Li2O [Pnma], at 16 GPa / HSE06 / computed minimum direct energy gap: 9.113 eV / harmonic mean of the directional hole effective masses: 1.390 m0
trigonal AgLaSeSO8 [P3m1, #156] / HSE06 / computed minimum direct energy gap: 4.963 eV
Cu4ScInAl2S4Se4 [C2], -2% biaxial strain in the (100) plane / PBEsol / computed minimum direct energy gap: 0.836 eV
Cd5Zn3Se6Te2 [R3m] / HSE06 / computed minimum direct energy gap: 0.621 eV
Sc5AlGaN7 [R3m], -1% biaxial strain in the (0001) plane / r2SCAN / computed minimum direct energy gap: 1.357 eV
Cd2Hg2SSe3 [P3m1] / HSE06 / computed minimum direct energy gap: 0.661 eV
monoclinic Zn2Hg2S3Te [Cm, #8] / PBEsol (remark: doubtful: the gap is so narrow that the bands may be crossed or inverted) / computed minimum direct energy gap: 0.032 eV
cubic SiN2 [Pa-3, #205], +2.4% biaxial strain in the (001) plane / DD-PBE0 / computed minimum direct energy gap: 7.230 eV
monoclinic indium monoselenide / HSE06+D3(BJ) / computed minimum direct energy gap: 1.948 eV [experimental value: InSe (rhombohedral, R3m): smallest direct gap = 1.35 eV]
triclinic C8H14O4 [P1, #1], -0.5% biaxial strain in the (010) plane / r2SCAN0 (remark: doubtful: the cell may not be fully relaxed) / computed minimum direct energy gap: 7.998 eV
stannite Cu2CdSnSe4 [I-42m], -3% uniaxial strain along [100] / HSE06 / computed minimum direct energy gap: 0.590 eV [experimental value: unstrained Cu2CdSnSe4 (stannite, I-42m): band gap = 0.94 eV (direct)]
tetragonal Sr2Ra2SiGe [P-4m2, #115], on the lattice of Ba2Sr2SiGe / HSE06 / computed minimum direct energy gap: 0.440 eV
BiSb3S3Te3 [Pm] / r2SCAN / computed minimum direct energy gap: 0.415 eV
monoclinic C6N6S3 [P21, #4], at 2 GPa / HSE06+D3 / computed minimum direct energy gap: 2.304 eV / harmonic mean of the directional hole effective masses: 2.606 m0
orthorhombic Zn4HgS3Se2 [Imm2, #44], +1.2% biaxial strain in the (100) plane / HSE06 / computed minimum direct energy gap: 1.901 eV / strain-induced change in total energy: 2.303 meV atom⁻¹ / mean in-plane stress σ_∥ (positive = tensile): 1.445 GPa
hexagonal PdCaO3 [P63mc, #186], on the lattice of CaNiO3 / evGW0@r2SCAN / computed minimum direct energy gap: 3.496 eV